Computed values

r²SCAN+rVV10 predicts that alpha-PbO (P4/nmm) (+3% uniaxial strain along [001], other dimensions held) has a mean distance to the nearest neighbour of 2.324 Å, a shortest distance from O to its first shell of neighbours of 2.324 Å and a longest distance from O to its first shell of neighbours of 2.324 Å. r²SCAN+D3(BJ) gives Br₄Cl₂Cs₅Rb (#12) a volume of 44.8 Å³ per atom. MACE-MPA-0+D3(BJ) (machine-learned potential) gives CaLa2TiO6 (R3) a volume of 13.6 Å³ per atom. HISS gives Mo₂Ta (#227) (remark: without LO-TO splitting) a highest zone-center phonon frequency of 378 cm⁻¹.